DFT results

r2SCAN meta-GGA run on Ag1 La2 (space group I4/mmm, No. 139) finished: width of hyperbolic range = 0.00 eV, mean interband ε2 from 800 to 2500 nm = 34
r²SCAN+rVV10 run on C20H8Cl2N4O4 (space group P21/c) finished: field gradient Vzz (Cl) = 34.1 ×10²¹ V/m², field gradient's asymmetry (Cl) = 0.21, quadrupole coupling size (Cl) = 67.4 MHz, highest NQR line (Cl) = 34.0 MHz
r2SCAN meta-GGA run on Ca1 Cr2 O8 Sr1 (space group I4̄m2, No. 119) finished: r2SCAN gap without the coupling = 2.68 eV
r2SCAN meta-GGA run on Au1 Ga1 Y1 (space group P6₃/mmc, No. 194) finished: mean Bader charge (Y) = 1.77 e, mean Bader charge (Au) = -1.59 e, mean Bader charge (Ga) = -0.18 e
r2SCAN meta-GGA run on PtCuAu (space group I4mm) finished: elastic constant (C11) = 266 GPa, elastic constant (C12) = 147 GPa, elastic constant (C13) = 178 GPa, elastic constant (C33) = 206 GPa, elastic constant (C44) = 72.8 GPa, elastic constant (C66) = 46.3 GPa
r2SCAN meta-GGA run on CaAu5In (space group I-4m2) finished: colour CIELAB (L*) = 86, colour CIELAB (a*) = -2, colour CIELAB (b*) = 9, colour CIELAB (C*) = 10
r²SCAN shifted to the HSE06 gap + SOC run on Fr2NaAs (space group P63/mmc) finished: calculated onset above band gap = 0.32 eV, onset of direct absorption at 10 per μm = 1.67 eV, direct absorption at 589 nm = 45 per μm, efficiency of an ideal solar cell 0.5 μm thick by direct absorption = 3.1 %
r²SCAN+U+rVV10 run on Cu(BF4)2 (space group C2/m) finished: nearest neighbours (B–F) = 1.34 Å, nearest neighbours (Cu–F) = 1.89 Å